wurtzite GaN [P63mc], Cd on Ga's site next to F on N's site, charge +1, atom: Cd with 3 N at 2.13 to 2.14 Å and 1 F at 2.39 Å, part of the defect by r2SCAN ΔSCF (remark: such values missed their lab check, which had only other elements) => Cd 3d XPS chemical shift vs. Cd on the Ga site (q = -1) 1.47 eV, initial-state term of ΔE_B(Cd 3d) (reference: Cd on the Ga site, defect charge -1) 1.39 eV, final-state screening term in ΔE_B(Cd 3d) relative to Cd_Ga(q = -1) 0.08 eV
zinc-blende indium monophosphide, defect pair of a Cd substitutional on In and a Si substitutional on In, charge 0, atom: Cd with 4 P at 2.54 to 2.61 Å, part of the defect by HSE06 ΔSCF on r2SCAN geometries (remark: such values missed their lab check, which had only other elements; one k-point can split like atoms by about 0.3 eV) => Cd 3d XPS chemical shift vs. Cd on the In site (q = -1) 0.33 eV